Computed values

At the MACE-MPA-0 (machine-learned potential) level, tetragonal ordered TiWGe0.5Si0.5 (P4mm) shows a cell volume per atom of 15.8 Å^3/atom.
At the HSE level, tetragonal ordered HgSn0.5Ge0.5P2 (I-4) shows a computed minimum direct band gap of 0.608 eV and a hole conductivity effective mass (directional harmonic mean) of 0.106 m₀.
At the HSE level, monoclinic Hg3SSe2 (Cc) shows a formation energy of -0.29 eV atom⁻¹.
According to r²SCAN, tetragonal BaMg2Zn2 (I4/mmm) has a formation energy of -0.15 eV atom⁻¹.
According to r²SCAN, LiO (P-62m) (+3% uniaxial strain along [1-100]) has an average lattice thermal conductivity at 300 K of 6.829 W/(m K), a lattice thermal conductivity κ_⊥ (normal to c) at 300 K of 5.785 W/(m K), a lattice thermal conductivity in the c direction at 300 K of 8.918 W/(m K) and a mean phonon thermal conductivity κ_ph at 300 K, excluding phonon-isotope scattering of 6.856 W/(m K).
At the MACE-MPA-0 (machine-learned potential) level, orthorhombic Mo2RuNi (Cmmm) shows a compression modulus of 251 GPa.
According to PET-MAD-S 1.6 (machine-learned potential), tetragonal ordered Sn0.375Ge0.625 (P-4m2) (under biaxial strain of +0.75% in the (110) plane) has an elastic strain energy of 0.654 meV atom⁻¹ and a direction-averaged in-plane stress σ_ip (positive for tension) of 0.534 GPa.
At the r²SCAN level, orthorhombic Hf2CrN3 (Immm) (under biaxial strain of -0.75% in the (001) plane) shows a lowest Γ-point phonon frequency excluding acoustic modes (imaginary reported as negative) of 133.3 cm^-1.